Computed values

We ran HSE06+D3 on Hf2PtSe4TeS (space group Cm) and found that its mean atomic volume is 24.3 Å³ per atom. We ran hybrid DFT (HSE06) on KTlCdSnTe4 (space group I222) and found that its mean atomic volume is 34.5 Å³ per atom. We ran DFT (PBEsol) on CoPtCu2 (space group I4/mmm) and found that its mean atomic volume is 12.3 Å³ per atom. When Sr2Ca2Bi2S (space group I4/mmm) is calculated with PET-MAD-S 1.6 (machine-learned potential), the mean atomic volume is 34.4 Å³ per atom. When Mg3ZnAl (space group C2/m) is calculated with r2SCAN+D3(BJ), the mean atomic volume is 19.4 Å³ per atom. We ran PET-OMat-S+D3(BJ) (machine-learned potential) on VS2N3Cl2 (space group P-1) and found that its mean atomic volume is 18.3 Å³ per atom. When Ti5WCo4 (space group P4/mmm) is calculated with EAM (force field), the mean atomic volume is 14.8 Å³ per atom. When RuPd3Ge4 (space group Pm) is calculated with vdW-DF-cx, the mean atomic volume is 15.8 Å³ per atom. We ran DFT (r2SCAN) on Ca2MgPAs (space group Cmc21) and found that its mean atomic volume is 24.6 Å³ per atom. When Ca2Mg2Ag3Au5In4 (space group Cm) is calculated with DFT (r2SCAN), the mean atomic volume is 20.5 Å³ per atom. When NiPtBi2 (space group P-3m1) is calculated with r2SCAN+rVV10, the mean atomic volume is 20.8 Å³ per atom. When AuAgIn (space group P4/nmm) is calculated with MACE-MPA-0 (machine-learned potential), the mean atomic volume is 19.9 Å³ per atom. When Ge2ZnO2Br2 (space group P-1) is calculated with r2SCAN+rVV10, the mean atomic volume is 18.7 Å³ per atom. We ran MACE-MPA-0+D3(BJ) (machine-learned potential) on RbCdInI6 (space group P312) (remark: doubtful: it relaxed to a cell whose proportions differ from the given one's by over 8%) and found that its mean atomic volume is 42.7 Å³ per atom. When Ti2Zr2Se7Te (space group Pm) is calculated with rev-vdW-DF2, the mean atomic volume is 24.0 Å³ per atom. When Ba5SrPd4Cd4 (space group C2/m) is calculated with DFT (r2SCAN), the mean atomic volume is 31.9 Å³ per atom. When SrPdO3 (space group Cmcm) is calculated with MACE-MPA-0 (machine-learned potential), the mean atomic volume is 12.7 Å³ per atom. When ScRhCuAl (space group F-43m) is calculated with DFT (r2SCAN), the mean atomic volume is 14.9 Å³ per atom. When FeIrB (space group Fdd2) is calculated with DFT (r2SCAN), the mean atomic volume is 11.7 Å³ per atom. We ran DFT (r2SCAN) on MgNi (space group P63/mmc) and found that its mean atomic volume is 14.3 Å³ per atom. When Pb2GeTeSe2 (space group C2/m) is calculated with DFT (r2SCAN), the mean atomic volume is 28.5 Å³ per atom. We ran DFT (r2SCAN) on CoAg3Ti2Al2 (space group C222) and found that its mean atomic volume is 15.5 Å³ per atom. When CsTaAsPO8 (space group Cm) is calculated with SevenNet-l3i5 (machine-learned potential), the mean atomic volume is 18.3 Å³ per atom. When LaY3PtCu3 (space group Pmm2) is calculated with r2SCAN+rVV10, the mean atomic volume is 22.3 Å³ per atom.